DFT results

Al2 Ga1 Sb3 in #119; PET-OMAD-S (machine-learned potential); shear modulus (Hill average) 28.18 GPa; Young's modulus (Hill average) 70.59 GPa; elastic constant C11 90.67 GPa; elastic constant C12 16.72 GPa; elastic constant C13 34.84 GPa; elastic constant C33 73.39 GPa
Ag1 In2 Li1 S4 in #82; PET-OMAD-S (machine-learned potential); shear modulus (Hill average) 16.82 GPa; Young's modulus (Hill average) 45.01 GPa; elastic constant C11 58.77 GPa; elastic constant C12 38.12 GPa; elastic constant C13 40.37 GPa; elastic constant C33 60.90 GPa
ordered Ge₀.₇₅Sn₀.₂₅ in #187; GFN1-xTB (tight binding); shear modulus (Hill average) 25.91 GPa; Young's modulus (Hill average) 68.63 GPa; elastic constant C11 97.80 GPa; elastic constant C12 50.87 GPa; elastic constant C13 43.11 GPa; elastic constant C33 116.8 GPa
Al4 As2 N1 P1 in #82; MACE-MPA-0+D3(BJ) (machine-learned potential); shear modulus (Hill average) 39.54 GPa; Young's modulus (Hill average) 105.8 GPa; elastic constant C11 144.9 GPa; elastic constant C12 92.63 GPa; elastic constant C13 93.41 GPa; elastic constant C33 131.4 GPa
Ga2AlSb3 in I-4m2; PET-OMat-S (machine-learned potential); shear modulus (Hill average) 29.83 GPa; Young's modulus (Hill average) 73.92 GPa; elastic constant C11 91.73 GPa; elastic constant C12 16.86 GPa; elastic constant C13 33.27 GPa; elastic constant C33 74.88 GPa
C1 N1 Ta1 W1 in #25; SevenNet-l3i5 (machine-learned potential); shear modulus (Hill average) 143.4 GPa; Young's modulus (Hill average) 372.6 GPa; Poisson's ratio (Hill average) 0.299; longitudinal speed of sound in a polycrystal 5.740 km/s; transverse speed of sound in a polycrystal 3.075 km/s; elastic Debye temperature 464.1 K
La3FeAl2O9 in Cmmm; MACE-MPA-0 (machine-learned potential); shear modulus (Hill average) 108.1 GPa; Young's modulus (Hill average) 270.2 GPa; Poisson's ratio (Hill average) 0.250; longitudinal speed of sound in a polycrystal 7.079 km/s; transverse speed of sound in a polycrystal 4.087 km/s; elastic Debye temperature 598.9 K
Sc2SnSiO7 in Cm; MACE-MPA-0+D3(BJ) (machine-learned potential); shear modulus (Hill average) 46.86 GPa; Young's modulus (Hill average) 124.1 GPa; Poisson's ratio (Hill average) 0.325; longitudinal speed of sound in a polycrystal 6.673 km/s; transverse speed of sound in a polycrystal 3.402 km/s; elastic Debye temperature 482.6 K
BeZn4Te5 in I-4m2; PET-OMAD-S (machine-learned potential); shear modulus (Hill average) 25.08 GPa; Young's modulus (Hill average) 64.53 GPa; elastic constant C11 88.56 GPa; elastic constant C12 21.21 GPa; elastic constant C13 40.09 GPa; elastic constant C33 72.87 GPa
C1 Ge2 O6 in #5; MACE-MPA-0 (machine-learned potential); shear modulus (Hill average) 39.51 GPa; Young's modulus (Hill average) 100.7 GPa; Poisson's ratio (Hill average) 0.274; longitudinal speed of sound in a polycrystal 5.644 km/s; transverse speed of sound in a polycrystal 3.150 km/s; elastic Debye temperature 459.5 K
ordered W₀.₅Mo₀.₅Se₂ in #164; rVV10; shear modulus (Hill average) 32.38 GPa; Young's modulus (Hill average) 80.07 GPa; elastic constant C11 168.7 GPa; elastic constant C12 39.54 GPa; elastic constant C13 14.13 GPa
K2TiWO6 in P4/mmm; SevenNet-0 (machine-learned potential); shear modulus (Hill average) 102.6 GPa; Young's modulus (Hill average) 253.4 GPa; elastic constant C11 381.6 GPa; elastic constant C12 81.38 GPa; elastic constant C13 66.59 GPa; elastic constant C33 265.4 GPa
Hg3 Se1 Te2 in #156; Stillinger-Weber (force field); shear modulus (Hill average) 15.52 GPa; Young's modulus (Hill average) 41.76 GPa; elastic constant C11 67.94 GPa; elastic constant C12 35.08 GPa; elastic constant C13 32.35 GPa; elastic constant C33 70.15 GPa
C5 Hf1 Nb2 Ta2 in #44; PET-OMAD-S (machine-learned potential); shear modulus (Hill average) 152.1 GPa; Young's modulus (Hill average) 385.9 GPa
Hf3TiN2 in Amm2; MACE-MPA-0 (machine-learned potential); shear modulus (Hill average) 56.00 GPa; Young's modulus (Hill average) 154.3 GPa
Ga4 O10 Si1 Sn1 in #38; SevenNet-0+D3(BJ) (machine-learned potential); shear modulus (Hill average) 64.93 GPa; Young's modulus (Hill average) 174.1 GPa